{"compound": "TiNbGe2Si2", "space_group": "F222", "system": "[010] axis strained uniaxially by -1%", "method": "DFT (PBEsol)", "maximum first-shell bond length around germanium [Å]": 2.840, "strain averaged over the two transverse directions [%]": 0.095}
{"compound": "thortveitite-type In2Ge2O7", "space_group": "C2/m", "system": "+1.5% biaxial strain in the (001) plane", "method": "DFT (PBEsol)", "maximum first-shell bond length around germanium [Å]": 1.767, "perpendicular strain ε⊥ along the (001) normal [%]": -1.644}